DFT results

PBEsol on HSE06 geometries gives a pair made of a substitutional chlorine impurity at the carbon site and a substitutional aluminum impurity at the silicon site in 4H-SiC in P63mc (4H polytype, charge +1, spin 1/2, on the hexagonal site of C and the hexagonal site of Si, about Cs symmetry, nucleus: Si with 4 C at 1.89 to 1.91 Å and 1 Si at 2.64 Å, 2.64 Å from the atom with the most spin) (remark: rough, as it's sensitive to the k-mesh; the isotropic part lacks core polarization) an isotropic ²⁹Si hyperfine parameter A_iso of -1.03 MHz and an axial spin-dipolar term b of the ²⁹Si A-tensor (A∥ = a_iso + 2b) of -1.42 MHz.

PBEsol on HSE06 geometries predicts that a pair made of substitutional sulfur and substitutional arsenic in Si-I (charge 0, spin 1/2, about Cs symmetry, nucleus: Si with 4 Si at 2.35 to 2.37 Å, 3.75 Å from the atom with the most spin, mean of 2 alike) (remark: the cell is far too small for this state; the isotropic part lacks core polarization) has an isotropic ²⁹Si hyperfine parameter A_iso of -15.1 MHz and an axial spin-dipolar term b of the ²⁹Si A-tensor (A∥ = a_iso + 2b) of -0.69 MHz.

DFT-HSE06 gives a pair made of a substitutional hafnium impurity at the silicon site and a substitutional carbon impurity at the silicon site in β-Si3N4 (charge -3, spin 1/2, about C1 symmetry, nucleus: Si with 4 N at 1.70 to 1.74 Å, 2.6 Å from the atom with the most spin) (remark: the isotropic part lacks core polarization) an isotropic ²⁹Si hyperfine parameter A_iso of -92.4 MHz and an axial spin-dipolar term b of the ²⁹Si A-tensor (A∥ = a_iso + 2b) of -3.87 MHz.